Computed values

Calculations on Cl$_\text{i}$ in 3C-SiC (charge +1, no free-carrier scattering, 1e20 defects/cm³) with HSE06 (partly with r2SCAN force constants) + T-matrix and Boltzmann transport (remark: the same calculation in r2SCAN missed its lab check on dopants that give free carriers; the defect's scattering is probably a little low; may not be converged in the phonon mesh; from a small supercell, whose images affect the defect strongly) yield a lattice thermal conductivity at 300 K with defect scattering from force-constant changes only (defect mass neglected) of 324 W m-1 K-1.